ordinary Si-Si bond near the interface between SiO$_{2}$ and Si(001) (model 3), 1.6 Å into the Si from interface 1, at a site bonded to 1 O + 3 Si / TASK (remark: one site in one model; one charge is only metastable; the same calculation in HSE06 missed its lab check) / +2/+1 trap level above the silicon valence band edge -0.56 eV / +2/0 trap level above the silicon valence band edge -1.08 eV / +1/0 trap level above the silicon valence band edge -1.60 eV